Compound & Symmetry & Case & Method & Remark & Result \\
\hline
ordered In0.75Ga0.25As & Pmm2 & - & DFT (PBEsol) & - & lattice constant a 4.226 Å; b 8.475 Å; length of lattice vector c 5.977 Å; crystal density 5.539 g/cc; mean NN distance 2.550 Å; shortest Ga–neighbor distance in the first coordination shell 2.474 Å \\
CdSnO2 & P4mm & at 3 GPa & r2SCAN+rVV10 & - & cell volume per atom 15.5 Å3/atom \\
Ge2SnSiO8 & Immm & - & PBEsol+D3 & doubtful: it includes the strain energy of another functional's geometry & formation energy per atom -1.92 eV per atom \\
Li4ZnCd3As4 & P-43m & - & HSE06 hybrid DFT & - & calculated band-gap energy 0.77 eV \\
bismuth bromide & P2_1/c & - & PBE+D3(BJ) & - & average high-frequency dielectric constant 4.820 \\
Hf2TiTaO8 & P2 & - & r2SCAN meta-GGA & - & magnetization M 0.08 μ_B/atom \\
SrHfTe6 & - & sheet, +4% biaxial strain in its plane & revPBE & - & electronic density of states near the Fermi level (within about 0.2 eV) 0.481 states/eV per atom \\
ordered Mg0.5Cd0.5S & R3m & ε_biax = +2% in the (0001) plane & PET-OMat-S (machine-learned potential) & without LO-TO splitting & top zone-centre optical mode 317 cm-1 \\